Simulation summary

We ran G0W0@r²SCAN on CsSrBr3 (space group P4/mbm) (start: r²SCAN) and found that its least direct gap by G0W0 from r2SCAN is 7.30 eV and its excess of the least direct gap over the band gap by G0W0 from r2SCAN is 0.00 eV. We ran G0W0@r²SCAN on ZnBe3ReN5 (space group P21) and found that its least direct gap by G0W0 from r2SCAN is 2.97 eV and its excess of the least direct gap over the band gap by G0W0 from r2SCAN is 0.02 eV.